Computed values

formula; case; method; remark; result
isolated slab with 6 metal-atom layers built from bulk antipolar Pbca HfO₂ in the (001) orientation; bare slab with 2 Al replacing Hf in the second cation layer and 1 oxygen vacancy per 52 Å² in-plane cell, indices in the 10.0 × 5.2 × 5.0 Å basis; LDA on r²SCAN+rVV10 geometries; "not checked against measurements; includes a move of the O vacancy to the surface"; "dopant solution energy with corundum Al2O3 and monoclinic HfO₂ as reservoirs 0.661 eV per Al; doping-induced shift of the dopant-side vacuum level relative to the far-side vacuum level 0.97 eV"
a free-standing (111) film of 6 cation layers cut from polar orthorhombic (Pca21) ZrO2; polar axis c, with 1 × (OH⁻ added on the positive face and H⁺ added on the negative face), doped with 2 Al for Zr and 1 O vacancy per 46 Å² cell, dopants in the middle layers; one-shot HSE06 on r²SCAN+rVV10 orbitals and geometries; not checked against measurements; dopant solution energy with corundum Al2O3 and monoclinic ZrO₂ as reservoirs 1.246 eV per Al